Crystal, Symmetry, System, Theory, Remark, Result
TaTiCN, P4/mmm, "[001], [100] shear strain component = +3.6%", PET-MAD-S 1.6 (machine-learned potential), -, energy relative to the unstrained structure 5.610 meV per atom; tangential stress 4.836 GPa
HfMo2N3, P-6m2, (0001) in-plane biaxial strain of +2.4%, PET-MAD-S 1.6 (machine-learned potential), -, energy relative to the unstrained structure 15.71 meV per atom; average of the two in-plane principal stresses (tension taken as positive) 9.537 GPa
PtFe, R-3m, -3% biaxial strain in the (0001) plane, WC, not the ground state; doubtful: it includes the strain energy of another functional's geometry, energy relative to the unstrained structure 47.55 meV per atom
ordered In0.75Ga0.25Te0.5Se0.5, -, "2D sheet, -1% in-plane uniaxial strain perpendicular to the shortest lattice vector", PET-OMAD-S (machine-learned potential), -, energy relative to the unstrained structure 0.469 meV per atom; uniaxial stress (tension positive) -0.415 N/m
Cd2SSe, R3m, "+1.5% biaxial strain in the (0001) plane, other dimensions held", SevenNet-l3i5 (machine-learned potential), -, energy relative to the unstrained structure 4.286 meV per atom; average of the two in-plane principal stresses (tension taken as positive) 1.586 GPa
Fe2Co3Ni3, P-4m2, "-3% (001) biaxial strain, out-of-plane dimension fixed", MEAM (force field), -, energy relative to the unstrained structure 30.91 meV per atom; average of the two in-plane principal stresses (tension taken as positive) -15.81 GPa
ordered Mg0.5Zn0.5Cl2, P-4m2, [110] axis strained uniaxially by -1%, PET-MAD-S 1.6+D3(BJ) (machine-learned potential), -, energy relative to the unstrained structure 0.103 meV per atom; σ_uniaxial (tensile > 0) -0.120 GPa
Ge2Si, C2/m, "+1% (010) biaxial strain, out-of-plane dimension fixed", DFT-PBEsol, -, energy relative to the unstrained structure 2.585 meV per atom; average of the two in-plane principal stresses (tension taken as positive) 1.865 GPa
SnGe2O6, C2, (010) in-plane biaxial strain of -2%, DFT-PBEsol, -, energy relative to the unstrained structure 3.126 meV per atom; average of the two in-plane principal stresses (tension taken as positive) -1.548 GPa
Cd3Se2Te, P3m1, +2% biaxial strain in the (0001) plane, MACE-MPA-0+D3(BJ) (machine-learned potential), -, energy relative to the unstrained structure 5.422 meV per atom; average of the two in-plane principal stresses (tension taken as positive) 1.387 GPa
NiZnSn2, P-3m1, (11-20) in-plane biaxial strain of -0.5%, PET-OMat-S (machine-learned potential), -, energy relative to the unstrained structure 0.402 meV per atom; average of the two in-plane principal stresses (tension taken as positive) -0.647 GPa
Fe2CoPt, Pmm2, -0.8% biaxial strain in the (001) plane, MACE-MPA-0 (machine-learned potential), doubtful: it relaxed to a cell whose proportions differ from the given one's by over 8%, energy relative to the unstrained structure 0.453 meV per atom; average of the two in-plane principal stresses (tension taken as positive) -0.720 GPa
ordered Hf0.5Zr0.5GeO4, I-4, (001) in-plane biaxial strain of -0.75%, SevenNet-0 (machine-learned potential), -, energy relative to the unstrained structure 1.556 meV per atom; average of the two in-plane principal stresses (tension taken as positive) -3.139 GPa
B1 ZnO, -, (110) in-plane biaxial strain of -1%, rigid-ion Morse (force field), -, energy relative to the unstrained structure 2.247 meV per atom; average of the two in-plane principal stresses (tension taken as positive) -4.036 GPa
Na2CoRuO4, C2/m, "+2.4% (100) biaxial strain, out-of-plane dimension fixed", PET-OMat-S (machine-learned potential), -, energy relative to the unstrained structure 9.140 meV per atom; average of the two in-plane principal stresses (tension taken as positive) 5.263 GPa
HfTiZr2O8, P-42m, "-3% uniaxial strain along [001], other dimensions held", optB88-vdW, -, energy relative to the unstrained structure 13.58 meV per atom; σ_uniaxial (tensile > 0) -13.25 GPa